DFT results

Calculations on Li8S3O in Pm-3m with DFT-r2SCAN (remark: doubtful: the cell and its end members may not have kept one structure) yield an alloy formation enthalpy from the Fm-3m parent compounds Li2O and Li2S of 88.87 meV/atom.
With PET-OMat-S+D3(BJ) (machine-learned potential), we obtain for Li4SO in P4/mmm (remark: doubtful: the cell and its end members may not have kept one structure) an alloy formation enthalpy from the Fm-3m parent compounds Li2O and Li2S of 119.4 meV/atom.